DFT results

Q: What does ωB97M-V/C-PCM//B3LYP-D4 give for aqueous-phase Si–O bond scission in the SiO₂ cluster model Si(OH)F₂-OSi(OH)₃ by HO₂⁻ without O–O cleavage in the anion (microsolvated by 3 extra waters, 1 mol/L etchant, associative route, not the most favorable path found) (remark: this method missed its lab check)?
A: The Gibbs free energy barrier at 25 °C (largest rise from the reactants or any preceding minimum) is 84.0 kJ mol⁻¹.

Q: What does ωB97M-V/C-PCM//B3LYP-D4 give for the Mo–N bond-breaking step in wet etching of surface-oxidized molybdenum nitride by aqueous HF with H₃O⁺ (MoO₂(OH)-NHMoO₂OH cluster) (3 additional explicit water molecules, 1 M preassociated etchant, incoming ligand binds to the metal first) (remark: this method missed its lab check; the metal has fewer neighbors than in many solids, so may react far more easily than its film; the metal may hold too few waters; ωB97M-V's barriers on metals are below measured ones; forms with a further bridge, which can be much lower, were left out)?
A: The Gibbs free energy barrier at 25 °C (largest rise from the reactants or any preceding minimum) is 40.6 kJ mol⁻¹ and the log10 of the reaction rate per bond in 1/s from the Eyring equation at 25 °C with the preassociated etchant complex at 1 M is 5.7.

Q: What does PBE0-D3(BJ)/SMD//B3LYP-D4 give for the water-only wet step that hydrolyses the Si-O bond of SiH(CH₃)₂-OSiH₃ (silylated oxide or low-k film cluster model) (3 additional explicit water molecules, pure water, direct pathway without an adduct) (remark: this method missed its lab check)?
A: The Gibbs free energy barrier at 25 °C (largest rise from the reactants or any preceding minimum) is 114.6 kJ mol⁻¹ and the log10 of the pseudo-first-order Eyring rate constant per bond in s⁻¹ at 25 °C in pure water is -7.3.

Task: estimate the LC-ωPBE-D3(BJ)/SMD//B3LYP-D4 result for NH₂O⁻-induced Si–C bond scission in Si(OSiH₃)₂(OH)–CH₃ (low-k OSG cluster model) in aqueous solution (3 additional explicit water molecules, 1 M etchant, associative mechanism, second alternative to the lowest pathway found) (remark: this method missed its lab check).
Answer: Gibbs free energy barrier at 25 °C (largest rise from the reactants or any preceding minimum) 161.1 kJ mol⁻¹